DFT results

| formula | case | method | remark | energy change of the conversion reaction [eV] |
|---|---|---|---|---|
| clean rutile TiO2(110) surface | reaction Ti* + 2 In(CH3)3(g) → [2 In in Ti's place, with 2 CH3 adsorbed]* + Ti(CH3)4(g) at a top Ti atom (originally bonded to 5 O), surface area of 1.15 nm² per cell | r²SCAN+rVV10 | not checked against measurements; a state may be metastable; sensitive to the slab's thickness; the new atom lies far from the old one's site | 1.27 |
| clean Y2O3(111) surface of the bixbyite phase | reaction Y* + Al(C2H5)3(g) → [1 Al in Y's place]* + Y(C2H5)3(g) at a top Y atom (originally bonded to 5 O), surface area of 1.94 nm² per cell | r²SCAN+rVV10 | not checked against measurements | 3.05 |